Computed values

Compound & Symmetry & System & Method & Result \\
\hline
MgRhScZn & #216 & (110) facet, film thickness 11.3 Å & MACE-MPA-0 (machine-learned potential) & surface energy 1.08 J m-2 \\
IrLaNi2 & #160 & - & PET-OMat-S (machine-learned potential) & lowest zone-center optical phonon frequency (negative if imaginary) 50.81 cm^-1 \\
Hf2TaSe6 & - & neutral Hf-on-Ta antisite in a sheet, 36-atom cell & PBEsol & N(E) within ~0.4 eV of E_F 0.311 states/eV per atom \\
AgAuCu5In2 & #8 & - & r2SCAN & ΔH_f 0.01 eV per atom \\